DFT results

amorphous gallium-zinc oxide (1:1 Ga:Zn), O atom (bonded to 2 Ga and 1 Zn; 3.78 Å from the defect) at interstitial H (charge +1; as a hydroxyl; nearest metals Ga at 2.4 Å, Zn at 2.5 Å, Ga at 2.6 Å, Zn at 3.1 Å and Zn at 3.1 Å); HSE06 on r2SCAN geometries (remark: such values missed their lab check; a learned potential made the glass; includes a lasting rearrangement of the glass); oxygen-17 quadrupolar coupling C_Q 4.25 MHz
amorphous indium-zinc oxide (2:1 In:Zn), O atom (bonded to 2 In and 1 Zn; 3.56 Å from the defect) at interstitial H (charge +1; as a hydroxyl; nearest metals In at 2.5 Å, In at 2.6 Å, Zn at 2.7 Å, In at 2.8 Å and Zn at 2.9 Å); LAK on r2SCAN geometries (remark: such values missed their lab check; a learned potential made the glass); oxygen-17 quadrupolar coupling C_Q 3.35 MHz
amorphous In-Zn oxide (In:Zn = 5:1), O atom (bonded to 1 In and 2 Zn at 1.92 to 2.04 Å), defect-free, quenched sample 7; HSE06 on r2SCAN geometries (remark: such values missed their lab check; a learned potential made the glass); oxygen-17 quadrupolar coupling C_Q -3.07 MHz
amorphous indium gallium zinc oxide with an atomic ratio of In:Ga:Zn = 3:2:1, O atom (bonded to 2 In and 2 Ga; 2.96 Å from the defect) at an O vacancy holding one H (charge +1; as H on metal; the missing O was bonded to 1 In, 1 Ga and 1 Zn; nearest metals Ga at 1.7 Å, In at 2.0 Å, Zn at 3.2 Å, Ga at 3.2 Å and In at 3.7 Å); LAK on r2SCAN geometries (remark: such values missed their lab check; a learned potential made the glass; includes a lasting rearrangement of the glass); oxygen-17 quadrupolar coupling C_Q -2.76 MHz
amorphous In-Ga-Zn oxide (In:Ga:Zn = 2:1:3), O atom (bonded to 1 In and 3 Zn; 2.72 Å from the defect) at interstitial H (charge -1; as a hydroxyl; nearest metals Zn at 2.3 Å, Zn at 2.4 Å, Ga at 2.7 Å, Zn at 2.9 Å and Ga at 3.0 Å); r²SCAN (remark: such values missed their lab check; a learned potential made the glass; it may ionize in a larger cell; metals trap two of the electrons, and in HSE06 such forms are almost never as stable as charge +1); oxygen-17 quadrupolar coupling C_Q 4.94 MHz; quadrupolar asymmetry parameter η$_{Q}$ 0.30
amorphous In-Zn oxide (In:Zn = 1:3), O atom (neighbours Zn at 1.99 Å (which has 5 O), Zn at 2.01 Å (4 O), Zn at 2.07 Å (4 O), In at 2.09 Å (6 O); 2.42 Å from the defect) at interstitial H (charge -1; as H on metal; nearest metals Zn at 1.6 Å, In at 1.9 Å, Zn at 2.7 Å, Zn at 3.0 Å and Zn at 3.1 Å); r²SCAN (remark: such values missed their lab check; a learned potential made the glass; usually not the lowest form at this charge); oxygen-17 quadrupolar coupling C_Q 4.95 MHz; quadrupolar asymmetry parameter η$_{Q}$ 0.48
amorphous indium gallium zinc oxide with an atomic ratio of In:Ga:Zn = 5:1:3, O atom (bonded to 1 In, 1 Ga and 2 Zn; 2.79 Å from the defect) at an O vacancy (charge 0; the missing O was bonded to 2 In and 2 Zn; nearest metals Zn at 1.5 Å, In at 1.9 Å, In at 2.0 Å, Zn at 2.9 Å and Zn at 3.5 Å); LAK on r2SCAN geometries (remark: such values missed their lab check; a learned potential made the glass; the structure isn't a minimum in HSE06); oxygen-17 quadrupolar coupling C_Q 2.48 MHz
amorphous indium gallium zinc oxide with an atomic ratio of In:Ga:Zn = 1:2:1, O atom (neighbours Ga at 1.86 Å (which has 4 O), Ga at 1.87 Å (5 O), Zn at 2.13 Å (4 O), In at 2.57 Å (7 O); 2.49 Å from the defect) at interstitial H (charge -1; as H on metal; nearest metals Zn at 1.7 Å, Ga at 1.9 Å, Zn at 2.4 Å, Ga at 2.5 Å and In at 3.4 Å); HSE06 on r2SCAN geometries (remark: such values missed their lab check; a learned potential made the glass; usually not the lowest form at this charge); oxygen-17 quadrupolar coupling C_Q 2.96 MHz; quadrupolar asymmetry parameter η$_{Q}$ 0.76
amorphous indium-gallium oxide (1:2 In:Ga), O atom (bonded to 2 In and 1 Ga; 1.64 Å from the defect) at an O vacancy holding two H (charge +2; as one H on metal and a hydroxyl; the missing O was bonded to 1 In and 2 Ga; nearest metals Ga at 1.9 Å, In at 2.2 Å, Ga at 2.5 Å, Ga at 2.8 Å and Ga at 3.6 Å); LAK on r2SCAN geometries (remark: such values missed their lab check; a learned potential made the glass); oxygen-17 quadrupolar coupling C_Q -3.11 MHz
amorphous indium gallium zinc oxide with an atomic ratio of In:Ga:Zn = 1:3:6, O atom (bonded to 1 Ga and 2 Zn; 3.41 Å from the defect) at an O vacancy (charge +2; the missing O was bonded to 4 Zn; nearest metals Zn at 2.1 Å, Zn at 2.6 Å, Zn at 2.8 Å, Zn at 2.9 Å and Ga at 3.5 Å); HSE06 on r2SCAN geometries (remark: such values missed their lab check; a learned potential made the glass); oxygen-17 quadrupolar coupling C_Q 5.14 MHz
amorphous In-Ga-Zn oxide (In:Ga:Zn = 1:3:2), O atom (bonded to 1 Ga and 2 Zn; 3.44 Å from the defect) at an O vacancy with one H 3.6 Å away (charge -1; as H on metal; the missing O was bonded to 1 Ga and 3 Zn; the metals nearest to the vacant site are Zn at 1.2 Å, Ga at 1.6 Å, Zn at 2.4 Å, Ga at 3.0 Å and Ga at 3.5 Å); r²SCAN (remark: such values missed their lab check; a learned potential made the glass; metals trap two of the electrons, and in HSE06 such forms are almost never as stable as charge +1); oxygen-17 quadrupolar coupling C_Q 5.23 MHz; quadrupolar asymmetry parameter η$_{Q}$ 0.36
amorphous indium gallium zinc oxide with an atomic ratio of In:Ga:Zn = 3:1:1, O atom (bonded to 2 In and 2 Zn at 1.94 to 2.45 Å), defect-free, melt-quenched sample 6; HSE06 on r2SCAN geometries (remark: such values missed their lab check; a learned potential made the glass; the sign means little, as η is near 1); oxygen-17 quadrupolar coupling C_Q -3.88 MHz
amorphous indium-gallium oxide (1:5 In:Ga), O atom (bonded to 1 In and 2 Ga; 3.14 Å from the defect) at an O vacancy (charge 0; the missing O was bonded to 1 In and 2 Ga; nearest metals Ga at 1.3 Å, Ga at 1.4 Å, In at 2.6 Å, Ga at 3.3 Å and In at 3.7 Å); r²SCAN (remark: such values missed their lab check; a learned potential made the glass); oxygen-17 quadrupolar coupling C_Q 4.08 MHz; quadrupolar asymmetry parameter η$_{Q}$ 0.46
amorphous indium-zinc oxide (1:1 In:Zn), O atom (bonded to 3 In and 1 Zn at 1.95 to 2.21 Å), defect-free, melt-quenched sample 6; r²SCAN (remark: such values missed their lab check; a learned potential made the glass); oxygen-17 quadrupolar coupling C_Q 1.85 MHz; quadrupolar asymmetry parameter η$_{Q}$ 0.84
amorphous indium-gallium oxide (2:1 In:Ga), O atom (bonded to 3 In and 1 Ga at 1.86 to 2.50 Å), defect-free, melt-quenched sample 4; r²SCAN (remark: such values missed their lab check; a learned potential made the glass); oxygen-17 quadrupolar coupling C_Q -3.22 MHz; quadrupolar asymmetry parameter η$_{Q}$ 0.80
amorphous In-Zn oxide (In:Zn = 1:2), O atom (bonded to 1 In and 3 Zn; 3.43 Å from the defect) at interstitial H (charge -1; as a hydroxyl; nearest metals Zn at 2.4 Å, Zn at 2.4 Å, In at 2.6 Å, In at 2.7 Å and Zn at 2.7 Å); r²SCAN (remark: such values missed their lab check; a learned potential made the glass; it may ionize in a larger cell; metals trap two of the electrons, and in HSE06 such forms are almost never as stable as charge +1; includes a lasting rearrangement of the glass); oxygen-17 quadrupolar coupling C_Q 2.09 MHz; quadrupolar asymmetry parameter η$_{Q}$ 0.73
amorphous gallium-zinc oxide (2:1 Ga:Zn), O atom (bonded to 3 Ga at 1.87 to 1.95 Å), defect-free, melt-quenched sample 4; HSE06 on r2SCAN geometries (remark: such values missed their lab check; a learned potential made the glass); oxygen-17 quadrupolar coupling C_Q 6.50 MHz
amorphous In2O3, O atom (bonded to 4 In; 2.62 Å from the defect) at an O vacancy holding one H (charge +1; as H on metal; the missing O was bonded to 4 In; nearest metals In at 2.2 Å, In at 2.3 Å, In at 2.3 Å, In at 2.6 Å and In at 3.9 Å); HSE06 on r2SCAN geometries (remark: such values missed their lab check; a learned potential made the glass); oxygen-17 quadrupolar coupling C_Q -2.68 MHz
amorphous indium-gallium oxide (3:1 In:Ga), O atom (bonded to 3 In and 1 Ga; 3.14 Å from the defect) at interstitial H (charge -1; as a hydroxyl; nearest metals In at 2.3 Å, In at 2.4 Å, In at 2.7 Å, In at 2.9 Å and In at 2.9 Å); HSE06 on r2SCAN geometries (remark: such values missed their lab check; a learned potential made the glass; metals trap two of the electrons, and in HSE06 such forms are almost never as stable as charge +1); oxygen-17 quadrupolar coupling C_Q 2.93 MHz
amorphous indium gallium zinc oxide with an atomic ratio of In:Ga:Zn = 1:1:4, O atom (bonded to 1 In, 1 Ga and 2 Zn; 3.25 Å from the defect) at an O vacancy holding one H (charge +1; as H on metal; the missing O was bonded to 1 In and 3 Zn; nearest metals Zn at 1.8 Å, Zn at 1.8 Å, Zn at 2.0 Å, In at 2.4 Å and Ga at 3.6 Å); HSE06 on r2SCAN geometries (remark: such values missed their lab check; a learned potential made the glass); oxygen-17 quadrupolar coupling C_Q 2.86 MHz
amorphous indium gallium zinc oxide with an atomic ratio of In:Ga:Zn = 1:4:1, O atom (bonded to 2 Ga and 1 Zn at 1.82 to 2.08 Å), defect-free, melt-quenched sample 7; HSE06 on r2SCAN geometries (remark: such values missed their lab check; a learned potential made the glass); oxygen-17 quadrupolar coupling C_Q 4.87 MHz
amorphous Ga-Zn oxide (Ga:Zn = 1:2), O atom (bonded to 1 Ga and 3 Zn; 3.49 Å from the defect) at an O vacancy with one H 2.6 Å away (charge -1; as H on metal; the missing O was bonded to 4 Zn; the metals nearest to the vacant site are Zn at 1.5 Å, Zn at 1.6 Å, Zn at 1.8 Å, Zn at 2.1 Å and Zn at 3.5 Å); HSE06 on r2SCAN geometries (remark: such values missed their lab check; a learned potential made the glass; metals trap two of the electrons, and in HSE06 such forms are almost never as stable as charge +1); oxygen-17 quadrupolar coupling C_Q -3.73 MHz
Ga$_{2}$O$_{3}$ in the amorphous state, O atom (bonded to 4 Ga at 1.92 to 2.29 Å), defect-free, melt-quenched sample 7; r²SCAN (remark: such values missed their lab check; a learned potential made the glass); oxygen-17 quadrupolar coupling C_Q 3.99 MHz; quadrupolar asymmetry parameter η$_{Q}$ 0.49
amorphous indium gallium zinc oxide with an atomic ratio of In:Ga:Zn = 1:1:2, O atom (bonded to 1 In, 1 Ga and 2 Zn; 2.70 Å from the defect) at an O vacancy (charge +2; the missing O was bonded to 2 In, 1 Ga and 1 Zn; nearest metals In at 2.3 Å, Zn at 2.5 Å, Ga at 2.8 Å, In at 2.8 Å and Ga at 3.0 Å); r²SCAN (remark: such values missed their lab check; a learned potential made the glass); oxygen-17 quadrupolar coupling C_Q -1.44 MHz; quadrupolar asymmetry parameter η$_{Q}$ 0.62